Calculated properties

Crystal; System; Method; Remark; Result
polar o-phase (Pca21) Hf0.5Zr0.5O2 (011) film with 8 layers of metal ions and vacuum on both sides; [001] polar axis, Hf and Zr on alternating atomic planes, adsorption of 4 H2O per face plus transfer of 1 H⁺ from the positive to the negative face in each 37 Å² cell; r2SCAN+rVV10; not checked against measurements; "surface energy γ (mean of both faces, relative to the crystal and free H2O at 0 K) -0.45 J/m2; energy with respect to the bulk monoclinic (P21/c) phase and isolated H2O at 0 K -92.4 meV per cation; bulk energy difference ΔE, parent phase minus monoclinic (P21/c) phase 38.7 meV per cation"
PH3(ads) on RuAl(100) with Al termination; -; rev-vdW-DF2; -; "adsorption-induced change in zero-point energy -0.01 eV; total net Bader charge summed over the adsorbate atoms -1.45 e; work function shift on adsorption at 1 adsorbate per 1.07 nm² 0.33 eV; maximum harmonic vibrational wavenumber of the adsorbate 1875 cm^-1"
nitrogen incorporated in place of oxygen in an amorphous In-Zn-O network (In-to-Zn ratio of 2 to 1); O site with original O–In bond lengths of 2.13, 2.17, 2.18 and 2.24 Å, E_F at the CBM, referenced to ½N2 and ½O2; HISS; "a learned potential made the glass; not checked against measurements, and a related check on crystals missed; one site in one model"; "ΔE_f (charge +1) 5.28 eV; ΔE_f (charge -1) 4.17 eV"
adsorbed NH3 on W(110); -; r2SCAN+rVV10//rev-vdW-DF2; the same calculation in rev-vdW-DF2 missed its lab check on binding energies; "ΔG_ads (harmonic approximation, 200 °C, 10 Pa) -0.20 eV; ΔG_ads (harmonic approximation, 300 °C, 10 Pa) 0.02 eV; ΔG_ads (harmonic approximation, 400 °C, 10 Pa) 0.24 eV"
oxygen vacancy (V_O) in amorphous indium gallium zinc oxide with In:Ga:Zn = 3:1:1; Fermi level at the conduction band edge, relative to ½O2; HISS; "a learned potential made the glass; not checked against measurements"; standard deviation of the formation energy over sites, charge state +2 0.75 eV
amorphous In-Ga-Zn oxide (In:Ga:Zn = 1:4:1); "In atom (with a share of the trapped electrons; neighbours O at 2.13, 2.24 and 2.24 Å; nearest metal In at 2.82 Å; 2.6 Å from the defect) at interstitial H (charge -1; as a hydroxyl; nearest metals Ga at 2.4 Å, Ga at 2.5 Å, In at 2.6 Å, Ga at 2.7 Å and In at 2.9 Å)"; DFT-r2SCAN; "not checked against measurements; a learned potential made the glass; metals trap two of the electrons, and in HSE06 such forms are almost never as stable as charge +1; includes a lasting rearrangement of the glass; without the cell's charged background, about 0.2 eV higher per unit of positive charge; with the core hole its sign may differ"; "initial-state In 1s core-level binding energy shift relative to the In average in the defect-free film 0.45 eV; In 1s binding energy shift without final-state effects, relative to the same atom in the absence of the defect 0.25 eV"
Ru on Mo's site beside a vacancy of S in free-standing monolayer 2H-MoS2; -; DFT-HSE06; such values missed their lab check; "E(+/0) - E_VBM 0.39 eV; E_CBM - E(+/0) 1.83 eV; ε(+1/0) vs. vacuum -5.98 eV; E(0/-) - E_VBM 1.86 eV; E_CBM - E(0/-) 0.36 eV; ε(0/-1) vs. vacuum -4.51 eV"
fluorinated rutile TiO2(110), with 5.2 terminal F and 5.2 bridging F per nm²; etch step *TiF + *O + HF(g) + HF(g) → *TiF-F + *O-H + HF(g) (HF splitting its H-F bond over TiF and O, with a second HF as the proton's relay), 1.15 nm² cell; transition-state theory on HSE06-D3(BJ)//r2SCAN+rVV10; "not checked against measurements; sensitive to the slab's thickness; the products lie above the transition state; the surface is metastable, as it has a lower form"; "base-10 logarithm of the forward rate constant in s⁻¹ at 25 °C, with the adsorbed state as the initial state -13.3; base-10 logarithm of the forward rate constant in s⁻¹ at 250 °C, with the adsorbed state as the initial state -3.1; base-10 logarithm of the forward rate constant in s⁻¹ at 600 °C, with the adsorbed state as the initial state 2.3"
(100) 180° domain wall in orthorhombic Pca21 Hf0.5Zr0.5O2; with the tetragonal pattern kept and the polar layers in register, cations ordered in planes that alternate along c, at +1% biaxial strain across the polar axis; r2SCAN+rVV10; not checked against measurements; "polarization step across the wall, oxygen staying in its cation tetrahedron 100.6 μC/cm2; expansion normal to the domain wall 3 pm"
the reaction CH3N(CH2)NH2* → CH2N(CH2)NH2* + H* on Ir(111); -; RPBE//rev-vdW-DF2; not checked against measurements; reaction energy with each species adsorbed separately -0.16 eV
monoclinic Ga2O3; carbon dopant on an oxygen site adjacent to a magnesium dopant on a gallium site (C_O–Mg_Ga), most stable configuration of each charge state; DD-r2SCAN; not checked against measurements; relaxation volume in charge state 0 5.8 Å^3
amorphous In-Ga-Zn oxide (In:Ga:Zn = 1:1:2); "In atom (with a share of the trapped electrons; neighbours O at 2.10, 2.21, 2.22 and 2.64 Å; nearest metal Zn at 2.60 Å; 1.75 Å from the defect) at an O vacancy holding one H (charge -1; as H on metal; the missing O was bonded to 2 Ga and 1 Zn; nearest metals In at 1.8 Å, Zn at 2.1 Å, Ga at 2.7 Å, In at 3.0 Å and Ga at 3.1 Å)"; HSE06 on r2SCAN geometries; "such values missed their lab check, which had only other elements; a learned potential made the glass; it may ionize in a larger cell; metals trap two of the electrons, and in HSE06 such forms are almost never as stable as charge +1; the sign means little, as η is near 1"; "nuclear quadrupole interaction constant C_Q(¹¹⁵In) -331 MHz; quadrupole asymmetry parameter η 0.93"